Simulation summary

r2SCAN gives Zn₂SnO₄ (P₄₁₂₂) with substitutional Zr_Zn on 3.12% of Zn sites, 7.7×10²⁰ /cm³ (ordered array of neutral impurities, 6 nearest-neighbor O, pure host's r2SCAN lattice, local symmetry 2, spin-orbit coupling neglected) (remark: not checked against measurements; another form is close in energy, and other methods may prefer it) a dopant scattering potential for electrons (rms matrix element times cell volume, between states 0.63 Å⁻¹ apart and 1.11 eV from the band edge) of 54 eV Å³.
r2SCAN gives InP (F-43m) with Sc on 1.56% of the In sites (3.1×10²⁰ cm⁻³) (periodic array of neutral dopants, at the undoped r2SCAN+rVV10 lattice, no spin-orbit coupling) (remark: not checked against measurements) a dopant scattering potential for electrons (rms matrix element times cell volume, between states 0.93 Å⁻¹ apart and 0.88 eV from the band edge) of 110 eV Å³.